crystal & system & functional & remark & isotropic ⁷³Ge hyperfine coupling a [MHz] & axial ⁷³Ge hyperfine coupling b (A∥ = a + 2b) [MHz] \\
\hline
Ge & $\mathrm{Cu_{Ge}}$ center, at the measured lattice, charge -1, spin 1, about C3v symmetry, nucleus: Ge with 1 Cu at 2.31 Å and 3 Ge at 2.45 Å, 2.31 Å from the atom with the most spin & r2SCAN on HSE06 geometries & the ground state is unsure; probably depends on the cell's size; sensitive to the k-mesh; rough, as it's sensitive to the k-mesh; the isotropic part lacks core polarization & 3.63 & 0.08 \\
hexagonal GeO$_2$ & $\mathrm{Hf_{Ge}}$-$\mathrm{Hf_{Ge}}$ pair, charge +1, spin 1/2, about C1 symmetry, nucleus: Ge with 4 O at 1.72 to 1.75 Å, 3.68 Å from the atom with the most spin & DD-PBE0 on HSE06 geometries & a lower, rearranged state exists; the isotropic part lacks core polarization & 1.81 & -0.08 \\